Relaxed structures from a DFT study of As on Si's site at the 90° Shockley partial in Si (Fd-3m)

They can include metastable forms and reference structures, such as a clean host or a free molecule. Learned potentials proposed many of the starting structures, and made any amorphous part.

The defect in the dipole's cell (AsSi575, charge -1), relaxed in r2SCAN:
576
Lattice="18.8433 -18.9121 -0.0004 21.0148 18.9121 -0.0003 0 0 15.3992" pbc="T T T"
Si 16.462 -12.99 0.041
Si 23.086 -12.987 0.045
Si 18.675 -12.2 0.036
Si 25.257 -12.15 0.04
Si 11.93 -9.855 0.029
Si 18.641 -9.84 -0.002
Si 14.168 -9.051 -0.002
Si 9.704 -5.791 0.046
Si 30.723 5.787 0.038
Si 32.952 6.658 0.043
Si 26.254 9.052 0.004
Si 21.785 9.852 -0.001
Si 28.494 9.852 0.032
Si 15.17 12.173 0.028
Si 21.754 12.212 0.035
Si 17.345 13.003 0.034
Si 23.97 12.998 0.046
Si 21.011 -16.15 0.095
Si 16.562 -15.349 0.077
Si 7.474 -6.66 0.05
Si 9.694 -3.374 0.068
Si 31.827 -2.899 0.086
Si 5.069 -2.749 0.105
Si 35.369 2.756 0.086
Si 8.646 2.9 0.13
Si 30.736 3.373 0.054
Si 4.342 3.571 0.099
Si 17.252 15.354 0.08
Si 23.873 15.358 0.086
Si 19.428 16.163 0.085
Si 37.984 -0.388 0.15
Si 2.489 0.404 0.179
Si 35.744 0.407 0.193
Si 4.744 -0.391 0.254
Si 31.435 -0.613 0.405
Si 9.089 0.621 0.532
Si 11.356 0.631 1.427
Si 29.255 -0.566 1.54
Si 15.737 -0.395 1.697
Si 24.667 0.403 1.74
Si 13.146 -3.476 1.826
Si 19.898 -3.541 1.838
Si 26.466 -3.547 1.827
Si 28.685 -2.838 1.807
Si 15.446 -2.742 1.824
Si 22.135 -2.735 1.833
Si 22.404 -0.385 1.786
Si 17.997 0.396 1.765
Si 18.28 2.745 1.823
Si 24.965 2.749 1.843
Si 11.773 2.913 1.787
Si 27.265 3.477 1.831
Si 13.987 3.6 1.807
Si 20.516 3.551 1.839
Si 14.051 5.939 1.846
Si 15.294 -9.843 1.927
Si 21.952 -9.837 1.921
Si 28.521 -9.789 1.871
Si 17.525 -9.056 1.918
Si 24.148 -9.024 1.913
Si 30.738 -6.774 1.866
Si 17.558 -6.693 1.879
Si 24.175 -6.677 1.878
Si 13.083 -5.857 1.88
Si 19.79 -5.9 1.874
Si 26.381 -5.893 1.861
Si 20.627 5.91 1.873
Si 27.338 5.858 1.892
Si 16.257 6.707 1.869
Si 22.861 6.701 1.884
Si 9.686 6.806 1.864
Si 16.28 9.051 1.906
Si 22.896 9.064 1.92
Si 11.904 9.821 1.869
Si 25.129 9.846 1.932
Si 18.477 9.856 1.917
Si 17.699 -16.142 2.012
Si 19.895 -15.348 2.012
Si 13.095 -13.029 1.971
Si 19.79 -12.991 1.968
Si 15.319 -12.214 1.96
Si 21.987 -12.193 1.963
Si 10.813 -9.032 1.956
Si 10.826 -6.626 1.959
Si 32.921 -5.973 1.96
Si 6.318 -5.889 1.98
Si 32.869 -3.645 2.021
Si 6.246 -3.516 2.018
Si 35.001 -2.753 2.011
Si 8.466 -2.65 2.029
Si 31.965 2.634 1.997
Si 5.439 2.77 2.035
Si 34.18 3.511 1.998
Si 7.567 3.665 2.042
Si 7.508 5.997 1.97
Si 29.599 6.618 1.954
Si 29.609 9.025 1.957
Si 18.441 12.21 1.955
Si 25.106 12.217 1.966
Si 20.64 13.004 1.965
Si 20.539 15.36 2.006
Si 22.736 16.153 2.017
Si 1.421 -0.398 2.098
Si 34.687 -0.399 2.131
Si 39.032 0.411 2.084
Si 5.808 0.423 2.205
Si 32.424 0.307 2.281
Si 8.087 -0.311 2.39
Si 12.37 -0.304 3.422
As 27.908 0.312 3.489
Si 14.663 0.406 3.597
Si 29.652 -3.738 3.746
Si 12.023 -2.647 3.743
Si 19.068 -0.399 3.699
Si 25.594 -0.403 3.717
Si 21.318 0.41 3.71
Si 14.993 2.751 3.724
Si 10.772 3.762 3.737
Si 18.637 -9.844 3.848
Si 25.226 -9.819 3.842
Si 14.165 -9.056 3.848
Si 20.851 -9.05 3.841
Si 27.421 -9.041 3.798
Si 14.194 -6.674 3.809
Si 20.88 -6.692 3.804
Si 27.424 -6.721 3.785
Si 29.642 -6.042 3.783
Si 16.448 -5.905 3.799
Si 23.092 -5.889 3.798
Si 16.548 -3.541 3.756
Si 23.189 -3.535 3.765
Si 18.808 -2.752 3.758
Si 25.411 -2.753 3.752
Si 28.366 2.7 3.776
Si 21.598 2.76 3.763
Si 17.215 3.54 3.751
Si 23.859 3.549 3.769
Si 17.321 5.897 3.789
Si 23.965 5.911 3.806
Si 10.779 6.068 3.776
Si 12.997 6.746 3.775
Si 19.536 6.701 3.802
Si 26.221 6.674 3.818
Si 13.001 9.067 3.794
Si 19.569 9.059 3.838
Si 15.199 9.839 3.836
Si 21.785 9.852 3.849
Si 21.009 -16.151 3.946
Si 16.554 -15.353 3.928
Si 16.457 -12.994 3.891
Si 23.084 -12.99 3.894
Si 18.671 -12.204 3.887
Si 25.255 -12.153 3.889
Si 11.926 -9.863 3.879
Si 7.475 -6.661 3.9
Si 9.705 -5.792 3.896
Si 9.695 -3.374 3.917
Si 31.77 -2.855 3.937
Si 35.36 2.751 3.936
Si 30.728 3.344 3.898
Si 4.341 3.569 3.949
Si 30.71 5.77 3.888
Si 32.944 6.646 3.89
Si 26.253 9.055 3.853
Si 28.494 9.851 3.881
Si 15.169 12.173 3.879
Si 21.754 12.212 3.886
Si 17.343 13.005 3.885
Si 23.97 12.998 3.896
Si 17.247 15.357 3.929
Si 23.873 15.358 3.936
Si 19.425 16.163 3.938
Si 5.069 -2.749 3.955
Si 37.962 -0.39 4.015
Si 2.487 0.403 4.033
Si 8.647 2.9 3.979
Si 4.743 -0.392 4.105
Si 35.71 0.399 4.06
Si 31.261 -0.566 4.189
Si 9.091 0.621 4.381
Si 11.359 0.631 5.276
Si 29.05 -0.577 5.365
Si 15.736 -0.396 5.549
Si 28.628 -2.875 5.634
Si 17.995 0.395 5.619
Si 24.583 0.423 5.645
Si 11.774 2.913 5.636
Si 28.52 -9.79 5.719
Si 30.737 -6.78 5.713
Si 17.555 -6.695 5.729
Si 24.159 -6.694 5.728
Si 13.082 -5.858 5.729
Si 19.786 -5.902 5.725
Si 26.364 -5.924 5.708
Si 26.425 -3.587 5.682
Si 13.146 -3.476 5.676
Si 19.891 -3.543 5.69
Si 15.445 -2.743 5.675
Si 22.124 -2.736 5.688
Si 22.35 -0.382 5.653
Si 18.278 2.744 5.674
Si 24.944 2.759 5.701
Si 27.248 3.485 5.712
Si 13.988 3.599 5.657
Si 20.513 3.55 5.691
Si 14.051 5.938 5.696
Si 20.626 5.91 5.724
Si 27.328 5.864 5.742
Si 16.257 6.705 5.719
Si 22.859 6.701 5.736
Si 9.686 6.805 5.713
Si 11.904 9.816 5.718
Si 13.087 -13.031 5.821
Si 19.786 -12.995 5.818
Si 15.314 -12.217 5.81
Si 21.983 -12.199 5.813
Si 15.291 -9.846 5.777
Si 21.945 -9.845 5.771
Si 17.522 -9.059 5.768
Si 10.812 -9.034 5.805
Si 24.14 -9.036 5.763
Si 10.825 -6.627 5.808
Si 32.912 -5.961 5.8
Si 6.319 -5.889 5.83
Si 34.172 3.509 5.847
Si 7.508 5.997 5.82
Si 29.593 6.614 5.804
Si 16.28 9.049 5.755
Si 29.608 9.022 5.805
Si 22.896 9.064 5.77
Si 25.129 9.846 5.782
Si 18.477 9.856 5.767
Si 18.44 12.21 5.805
Si 25.107 12.217 5.815
Si 20.639 13.004 5.815
Si 17.695 -16.144 5.862
Si 19.892 -15.351 5.862
Si 32.85 -3.626 5.853
Si 6.248 -3.516 5.867
Si 34.988 -2.753 5.859
Si 8.467 -2.65 5.878
Si 39.024 0.408 5.939
Si 31.95 2.637 5.856
Si 5.441 2.77 5.885
Si 7.568 3.665 5.891
Si 20.537 15.36 5.856
Si 22.735 16.152 5.868
Si 1.417 -0.399 5.951
Si 34.602 -0.408 5.984
Si 32.295 0.282 6.103
Si 5.812 0.423 6.053
Si 8.09 -0.311 6.239
Si 12.371 -0.304 7.273
Si 27.971 0.323 7.308
Si 14.663 0.406 7.449
Si 25.699 -0.386 7.511
Si 27.422 -9.044 7.648
Si 27.423 -6.725 7.634
Si 29.64 -6.038 7.623
Si 16.448 -5.905 7.65
Si 23.093 -5.886 7.648
Si 29.642 -3.731 7.58
Si 16.546 -3.542 7.608
Si 23.193 -3.53 7.616
Si 18.805 -2.752 7.612
Si 25.411 -2.736 7.596
Si 12.024 -2.648 7.593
Si 19.054 -0.399 7.561
Si 21.296 0.412 7.582
Si 28.38 2.653 7.617
Si 14.993 2.75 7.575
Si 21.592 2.762 7.619
Si 17.215 3.539 7.602
Si 23.852 3.554 7.63
Si 10.773 3.762 7.587
Si 17.322 5.895 7.639
Si 10.779 6.068 7.626
Si 12.998 6.746 7.626
Si 13.001 9.066 7.644
Si 16.454 -12.994 7.74
Si 23.084 -12.99 7.744
Si 18.669 -12.205 7.736
Si 25.256 -12.154 7.739
Si 11.926 -9.859 7.729
Si 18.636 -9.844 7.698
Si 25.225 -9.821 7.692
Si 14.165 -9.054 7.698
Si 20.85 -9.049 7.691
Si 7.475 -6.661 7.749
Si 14.194 -6.673 7.659
Si 20.88 -6.691 7.655
Si 9.705 -5.792 7.745
Si 30.713 5.781 7.74
Si 23.962 5.915 7.661
Si 19.536 6.7 7.653
Si 26.218 6.677 7.672
Si 32.945 6.653 7.742
Si 19.57 9.058 7.687
Si 26.252 9.056 7.704
Si 15.197 9.844 7.681
Si 21.785 9.851 7.699
Si 28.494 9.851 7.73
Si 15.164 12.18 7.72
Si 21.755 12.211 7.734
Si 17.34 13.006 7.733
Si 23.971 12.997 7.745
Si 21.01 -16.152 7.794
Si 16.551 -15.354 7.778
Si 9.696 -3.375 7.767
Si 31.773 -2.874 7.797
Si 5.071 -2.749 7.804
Si 35.354 2.752 7.785
Si 8.647 2.9 7.829
Si 30.721 3.363 7.75
Si 4.342 3.569 7.799
Si 17.241 15.359 7.777
Si 23.875 15.357 7.785
Si 19.419 16.163 7.786
Si 37.937 -0.393 7.859
Si 2.493 0.404 7.879
Si 35.669 0.394 7.901
Si 4.747 -0.392 7.953
Si 31.298 -0.594 8.135
Si 9.092 0.622 8.231
Si 29.05 -0.599 9.141
Si 11.358 0.631 9.126
Si 15.732 -0.396 9.405
Si 26.434 -3.577 9.523
Si 13.146 -3.476 9.527
Si 19.895 -3.542 9.541
Si 28.648 -2.885 9.489
Si 15.445 -2.742 9.527
Si 22.13 -2.734 9.538
Si 22.39 -0.383 9.493
Si 17.989 0.396 9.479
Si 24.646 0.407 9.457
Si 18.276 2.745 9.528
Si 24.962 2.752 9.544
Si 11.774 2.914 9.487
Si 27.264 3.481 9.547
Si 13.988 3.6 9.508
Si 20.511 3.552 9.546
Si 14.05 5.939 9.547
Si 15.292 -9.843 9.627
Si 21.947 -9.842 9.621
Si 28.52 -9.791 9.57
Si 17.524 -9.057 9.618
Si 24.142 -9.033 9.612
Si 30.734 -6.774 9.56
Si 17.557 -6.694 9.58
Si 24.165 -6.689 9.576
Si 13.082 -5.857 9.58
Si 19.789 -5.901 9.576
Si 26.369 -5.916 9.555
Si 20.625 5.911 9.576
Si 27.333 5.861 9.59
Si 16.257 6.706 9.566
Si 22.858 6.703 9.589
Si 9.686 6.805 9.564
Si 16.28 9.049 9.599
Si 22.896 9.065 9.622
Si 11.903 9.821 9.566
Si 25.129 9.847 9.633
Si 18.477 9.856 9.615
Si 17.697 -16.143 9.709
Si 19.893 -15.35 9.71
Si 13.089 -13.024 9.672
Si 19.788 -12.994 9.667
Si 15.316 -12.214 9.66
Si 21.984 -12.197 9.662
Si 10.813 -9.031 9.656
Si 10.826 -6.626 9.659
Si 32.916 -5.973 9.652
Si 6.319 -5.889 9.679
Si 32.855 -3.641 9.711
Si 6.248 -3.516 9.716
Si 34.989 -2.756 9.713
Si 8.468 -2.65 9.728
Si 31.954 2.649 9.709
Si 5.441 2.77 9.734
Si 34.177 3.516 9.7
Si 7.568 3.665 9.741
Si 7.509 5.997 9.67
Si 29.595 6.62 9.656
Si 29.609 9.026 9.656
Si 18.441 12.21 9.651
Si 25.107 12.217 9.666
Si 20.64 13.004 9.663
Si 20.539 15.359 9.702
Si 22.736 16.152 9.714
Si 1.419 -0.399 9.79
Si 39.026 0.409 9.773
Si 34.617 -0.409 9.858
Si 5.814 0.423 9.902
Si 32.323 0.304 10.016
Si 8.091 -0.311 10.089
Si 12.367 -0.304 11.124
Si 28.054 0.308 11.171
Si 25.755 -0.388 11.343
Si 14.658 0.407 11.302
Si 29.653 -3.73 11.441
Si 25.43 -2.733 11.444
Si 12.022 -2.647 11.443
Si 19.075 -0.398 11.408
Si 21.33 0.409 11.425
Si 14.991 2.751 11.426
Si 10.772 3.763 11.438
Si 18.64 -9.841 11.548
Si 25.227 -9.818 11.542
Si 14.168 -9.051 11.548
Si 20.854 -9.046 11.541
Si 27.423 -9.039 11.498
Si 14.197 -6.67 11.51
Si 20.886 -6.687 11.504
Si 27.427 -6.719 11.484
Si 29.645 -6.037 11.477
Si 16.451 -5.903 11.5
Si 23.1 -5.882 11.498
Si 16.549 -3.54 11.458
Si 23.207 -3.525 11.463
Si 18.81 -2.75 11.462
Si 28.397 2.653 11.458
Si 21.603 2.76 11.466
Si 17.213 3.542 11.453
Si 23.865 3.548 11.474
Si 17.319 5.899 11.489
Si 23.968 5.91 11.509
Si 10.778 6.068 11.477
Si 12.996 6.748 11.475
Si 19.534 6.702 11.503
Si 26.224 6.674 11.52
Si 12.999 9.07 11.494
Si 19.569 9.06 11.537
Si 15.201 9.834 11.528
Si 21.785 9.852 11.55
Si 21.011 -16.151 11.643
Si 16.559 -15.349 11.627
Si 16.459 -12.99 11.59
Si 23.085 -12.989 11.594
Si 18.673 -12.201 11.586
Si 25.256 -12.152 11.588
Si 11.929 -9.854 11.579
Si 7.474 -6.66 11.599
Si 9.705 -5.791 11.596
Si 9.695 -3.374 11.618
Si 35.364 2.757 11.635
Si 30.732 3.373 11.606
Si 4.343 3.57 11.647
Si 30.719 5.789 11.591
Si 32.95 6.659 11.593
Si 26.254 9.054 11.554
Si 28.494 9.853 11.581
Si 15.172 12.165 11.567
Si 21.754 12.212 11.584
Si 17.345 13.002 11.581
Si 23.97 12.998 11.595
Si 17.252 15.355 11.626
Si 23.874 15.358 11.634
Si 19.428 16.162 11.632
Si 31.788 -2.883 11.655
Si 5.071 -2.749 11.653
Si 37.968 -0.391 11.702
Si 2.492 0.404 11.722
Si 35.718 0.404 11.746
Si 8.646 2.901 11.679
Si 4.746 -0.392 11.799
Si 31.345 -0.603 12.033
Si 9.089 0.622 12.082
Si 29.093 -0.594 13.045
Si 11.355 0.631 12.978
Si 15.736 -0.395 13.25
Si 22.427 -0.382 13.339
Si 17.996 0.396 13.32
Si 24.7 0.403 13.306
Si 11.773 2.913 13.337
Si 28.521 -9.787 13.421
Si 30.737 -6.771 13.416
Si 17.561 -6.69 13.429
Si 24.17 -6.684 13.427
Si 13.083 -5.856 13.43
Si 19.794 -5.897 13.425
Si 26.376 -5.909 13.407
Si 26.448 -3.569 13.376
Si 13.146 -3.475 13.376
Si 19.904 -3.538 13.389
Si 28.666 -2.879 13.352
Si 15.445 -2.742 13.375
Si 22.142 -2.731 13.386
Si 18.279 2.746 13.375
Si 24.976 2.75 13.391
Si 27.278 3.476 13.395
Si 13.986 3.601 13.357
Si 20.516 3.551 13.391
Si 14.049 5.94 13.396
Si 20.627 5.91 13.424
Si 27.34 5.857 13.439
Si 16.256 6.708 13.418
Si 22.861 6.7 13.436
Si 9.685 6.808 13.414
Si 11.903 9.824 13.418
Si 13.097 -13.019 13.521
Si 19.79 -12.991 13.517
Si 15.322 -12.21 13.51
Si 21.987 -12.194 13.512
Si 15.296 -9.839 13.477
Si 21.95 -9.839 13.471
Si 17.527 -9.054 13.468
Si 10.814 -9.03 13.506
Si 24.146 -9.029 13.463
Si 10.826 -6.625 13.509
Si 32.927 -5.989 13.497
Si 6.319 -5.889 13.53
Si 7.508 5.998 13.52
Si 29.598 6.624 13.506
Si 29.609 9.028 13.506
Si 16.28 9.051 13.454
Si 22.896 9.063 13.471
Si 25.129 9.845 13.483
Si 18.477 9.856 13.465
Si 18.442 12.21 13.503
Si 25.106 12.217 13.516
Si 20.641 13.004 13.514
Si 17.702 -16.141 13.559
Si 19.897 -15.348 13.56
Si 32.882 -3.666 13.553
Si 6.246 -3.516 13.567
Si 35.006 -2.758 13.558
Si 8.466 -2.65 13.578
Si 1.429 -0.397 13.639
Si 39.043 0.413 13.622
Si 31.972 2.654 13.559
Si 5.44 2.771 13.584
Si 34.189 3.522 13.55
Si 7.567 3.666 13.591
Si 20.54 15.359 13.553
Si 22.737 16.152 13.565
Si 34.676 -0.404 13.691
Si 5.808 0.423 13.752
Si 8.086 -0.311 13.939
Si 32.415 0.323 13.856
Si 12.368 -0.304 14.972
Si 28.112 0.298 15.088
Si 14.66 0.407 15.148
Si 19.077 -0.399 15.249
Si 25.797 -0.387 15.213
Si 27.425 -9.033 15.35
Si 27.432 -6.71 15.337
Si 29.649 -6.023 15.333
Si 16.451 -5.903 15.348
Si 23.104 -5.878 15.348
Si 29.674 -3.713 15.302
Si 16.55 -3.54 15.306
Si 23.213 -3.521 15.313
Si 18.811 -2.75 15.308
Si 25.438 -2.727 15.297
Si 12.022 -2.647 15.292
Si 21.333 0.408 15.26
Si 28.406 2.651 15.312
Si 14.992 2.751 15.274
Si 21.605 2.759 15.312
Si 17.214 3.541 15.301
Si 23.868 3.545 15.318
Si 10.771 3.763 15.287
Si 17.32 5.898 15.339
Si 10.778 6.069 15.326
Si 12.996 6.748 15.325
Si 13 9.069 15.344
Si 25.23 -9.815 15.392
Si 20.856 -9.044 15.391
Si 14.197 -6.67 15.359
Si 20.889 -6.685 15.354
Si 23.969 5.908 15.357
Si 19.535 6.701 15.352
Si 26.226 6.67 15.368
Si 19.569 9.06 15.387
Si 15.199 9.84 15.384
